{"compound": "GaAlSTeSe", "space_group": "P1", "system": "P1-type order, 36% pairs of dissimilar atoms", "method": "HSE06", "total energy minus that of the P1 configuration in which 71% of pairs are unlike [meV atom⁻¹]": 0.076}